Calculated properties

At the r²SCAN+D3(BJ)-ATM level, the (010) facet of Zr2N2O (C2/m) (8.5 Å film) shows a surface energy of 1.43 J/m2.
According to SevenNet-l3i5 (machine-learned potential), the (110) facet of Fe5Pt3PdNi (P4mm) (3.8 Å film) has a surface energy of 1.30 J/m2.
At the r²SCAN level, the (100) facet of BaZnTiSe4 (P4/nbm) (16.3 Å film) shows a surface energy of 0.23 J/m2.
According to HSE, the (110) surface of Ba3Ga2 (C2/c) (18.4 Å film) (remark: doubtful: it includes the strain energy of another functional's geometry) has a surface energy of 0.37 J/m2.
According to r²SCAN, the (100) facet of ZrPd2Al5 (I4/mmm) (8.2 Å film) has a surface energy of 1.72 J/m2.
According to GGA-PBEsol, the (010) surface of InGaP2 (Pmc21) (13.9 Å film) has a surface energy of 0.68 J/m2.
According to r²SCAN, the (001) facet of α-copper(II) orthovanadate (P-1) (6.1 Å film) has a surface energy of 0.58 J/m2.
According to HSE, the (11-20) facet of Sc4PtNi3 (R-3m) (11.2 Å film) (remark: doubtful: it includes the strain energy of another functional's geometry) has a surface energy of 1.35 J/m2.
According to r²SCAN, the (001) facet of MgRh4Se8 (F-43m) (5.2 Å film) has a surface energy of 0.45 J/m2.
According to r²SCAN, the (110) surface of Fe5Sb4 (I4/m) (19.6 Å film) (remark: doubtful: it includes the strain energy of another functional's geometry) has a surface energy of 0.32 J/m2.
According to r²SCAN, the (101) facet of VMn5Ga4 (P4/mmm) (11.1 Å film) (remark: doubtful: it includes the strain energy of another functional's geometry) has a surface energy of 1.47 J/m2.
At the HSE level, the (100) surface of MgHg2Zn2Se5 (I-4m2) (6.2 Å film) shows a surface energy of 0.32 J/m2.
At the PET-MAD-S 1.6 (machine-learned potential) level, the (10-11) facet of RaAs2O6 (P-31m) (7.0 Å film) shows a surface energy of 0.46 J/m2.
At the HISS level, the (010) facet of NbPtSi (Pnma) (7.6 Å film) (remark: doubtful: it includes the strain energy of another functional's geometry) shows a surface energy of 2.65 J/m2.
At the MACE-MPA-0 (machine-learned potential) level, the (110) facet of MgMnAu2 (P4/mmm) (11.3 Å film) shows a surface energy of 0.79 J/m2.
According to r²SCAN+SOC, the (001) facet of TaPt2 (I4/mmm) (12.6 Å film) has a surface energy of 2.46 J/m2.
At the PET-OMAD-S (machine-learned potential) level, the (100) facet of Hf5NbIn2 (I4/mmm) (10.8 Å film) shows a surface energy of 1.50 J/m2.
According to HSE, the (100) surface of tetragonal zircon BiVO4 (I41/amd) (7.3 Å film) has a surface energy of 0.26 J/m2.
According to HSE, the (001) facet of TiNiP (Pnma) (3.4 Å film) (remark: doubtful: it includes the strain energy of another functional's geometry) has a surface energy of 2.39 J/m2.
According to HISS, the (10-10) facet of Zr6PdTe2 (P-62m) (13.3 Å film) (remark: doubtful: it includes the strain energy of another functional's geometry) has a surface energy of 1.48 J/m2.
At the r²SCAN+SOC level, the (100) surface of RbLi2F3 (Immm) (7.7 Å film) shows a surface energy of 0.48 J/m2.
At the AM05 level, the (101) facet of Mg4Sc5Rh (P4/mmm) (9.6 Å film) (remark: doubtful: it includes the strain energy of another functional's geometry) shows a surface energy of 1.43 J/m2.
At the HSE12s level, the (10-11) surface of Sc4S (R-3m) (5.8 Å film) (remark: doubtful: it includes the strain energy of another functional's geometry) shows a surface energy of 0.93 J/m2.
At the PET-OMat-S (machine-learned potential) level, the (110) facet of Zr2AsN (P4/mmm) (5.0 Å film) shows a surface energy of -0.07 J/m2.
At the r²SCAN level, the (010) facet of Ag2HgGeSe3Te (Cm) (12.6 Å film) shows a surface energy of 0.28 J/m2.
At the BEEF-vdW level, the (101) facet of BaPt4Al4 (I4/m) (8.2 Å film) (remark: doubtful: it includes the strain energy of another functional's geometry) shows a surface energy of 1.31 J/m2.
At the HSE level, the (110) facet of TiNi2Ga (P4/mmm) (8.5 Å film) (remark: doubtful: it includes the strain energy of another functional's geometry) shows a surface energy of 1.41 J/m2.
According to GGA-PBEsol, the (100) facet of Hg3STe2 (Imm2) (4.5 Å film) has a surface energy of 0.14 J/m2.
At the HISS+SOC level, the (101) facet of PtTe (P4_2/mmc) (3.4 Å film) (remark: doubtful: it includes the strain energy of another functional's geometry) shows a surface energy of 0.82 J/m2.
At the HSE level, the (10-10) surface of Na3Ba3PBi2 (P-62m) (7.2 Å film) shows a surface energy of 0.60 J/m2.
At the HSE level, the (110) facet of Hf2Nb2Zn (I4/mmm) (4.7 Å film) (remark: doubtful: it includes the strain energy of another functional's geometry) shows a surface energy of 1.99 J/m2.
At the WC level, the (110) facet of Au3In3Sn2 (Pmm2) (4.8 Å film) (remark: doubtful: it includes the strain energy of another functional's geometry) shows a surface energy of 0.68 J/m2.